At the HSE06 hybrid DFT level, MgLuAlO4 (space group R3m) shows a cell volume per atom of 11.5 Å³/atom.

According to PET-OMAD-S (machine-learned potential), Rb2KCu3As2 (space group R-3m) has a cell volume per atom of 25.8 Å³/atom.

At the r2SCAN meta-GGA level, La6GeSe5 (space group C2/m) shows a cell volume per atom of 29.0 Å³/atom.

According to DFT (PBEsol), Co<sub>10</sub>WMoTa<sub>4</sub> (space group Fmmm) has a cell volume per atom of 12.4 Å³/atom.

According to PET-MAD-S 1.6 (machine-learned potential), Au<sub>6</sub>Rb<sub>4</sub>Cs<sub>2</sub>Sb<sub>3</sub>As (space group Pm) has a cell volume per atom of 33.6 Å³/atom.

According to MACE-MPA-0 (machine-learned potential), In<sub>2</sub>Pt<sub>8</sub>CeLa (space group P-4m2) has a cell volume per atom of 19.1 Å³/atom.

According to MACE-MPA-0 (machine-learned potential), cobalt monosilicide (space group Pnma) has a cell volume per atom of 11.6 Å³/atom.

At the DFT (PBEsol) level, Cu<sub>2</sub>ScLuO<sub>2</sub>S<sub>2</sub> (space group P4mm) shows a cell volume per atom of 13.7 Å³/atom.

According to EAM (force field), Pt<sub>5</sub>FePd (space group Cm) has a cell volume per atom of 14.3 Å³/atom.

At the r2SCAN+D3(BJ) level, Ti5IrGa2 (space group I4/mmm) shows a cell volume per atom of 15.2 Å³/atom.

According to PET-OMAD-S (machine-learned potential), Pb<sub>2</sub>Ga<sub>3</sub>Zn<sub>6</sub>Sr<sub>3</sub>Ge (space group Fmm2) has a cell volume per atom of 21.6 Å³/atom.

According to DFT-LDA, Ca3SbBr3 (space group Pm-3m) has a cell volume per atom of 29.7 Å³/atom.